Formula, System, Functional, Remark, Result
isolated Al⁰–Se⁰ atom pair, "unrestricted formalism, lowest electronic state obtained", scalar-relativistic r2SCAN, the basis may hold a barely bound electron too tightly, ⟨S²⟩ value at R = 0.6 Å 0.76
isolated Y⁰–Pt⁰ atom pair, "unrestricted formalism, lowest electronic state obtained", scalar-relativistic r2SCAN, -, ⟨S²⟩ value at R = 1.4 Å 0.75; ⟨S²⟩ value at R = 1.5 Å 0.75; ⟨S²⟩ value at R = 1.6 Å 0.75; ⟨S²⟩ value at R = 1.8 Å 0.75; ⟨S²⟩ value at R = 2 Å 0.76
isolated Be⁰–Ba⁰ atom pair, "unrestricted formalism, lowest electronic state obtained", scalar-relativistic r2SCAN, -, ⟨S²⟩ value at R = 0.4 Å 2.15; ⟨S²⟩ value at R = 0.45 Å 2.16; ⟨S²⟩ value at R = 0.5 Å 2.49; ⟨S²⟩ value at R = 0.6 Å 6.00; ⟨S²⟩ value at R = 0.7 Å 2.01; ⟨S²⟩ value at R = 0.8 Å 2.01
isolated Cr⁰–Pb⁰ atom pair, "unrestricted formalism, lowest electronic state obtained", scalar-relativistic r2SCAN, -, ⟨S²⟩ value at R = 0.3 Å 2.00; ⟨S²⟩ value at R = 0.35 Å 0.00; ⟨S²⟩ value at R = 0.4 Å 0.00; ⟨S²⟩ value at R = 0.45 Å 0.00; ⟨S²⟩ value at R = 0.5 Å 0.49; ⟨S²⟩ value at R = 0.6 Å 0.00